Simulation summary

r2SCAN+rVV10 gives B6As in R-3m a static relative permittivity εs entering the polaron model of 7.8 and an average LO phonon energy of 47 meV.

r2SCAN+rVV10 gives zinc-blende GaP a static relative permittivity εs entering the polaron model of 11.3 and an average LO phonon energy of 50 meV.